Simulation summary

monoclinic CsPbPd [P2$_1$/m]; r2SCAN meta-GGA; r2SCAN resistivity of a square wire of width 8 nm at room temperature 51.7 μΩ cm